Simulation summary

(101) surface of α-cristobalite SiO2 with 4.9 Q³ silanols/nm², band of the antisymmetric deformation of CH3 bonded to N (2 modes per cell) at the reacting site after the step O-HfCl3* + MeNH2 → O-HfCl2(NHMe)* + HCl (earlier: HfCl4 binds at O-H and loses Cl as HCl), 1.6 nm² cell by rev-vdW-DF2 (remark: such values missed their lab check in r2SCAN+rVV10; the product may have lower forms) → intensity-weighted centroid of the harmonic frequencies 1449 cm-1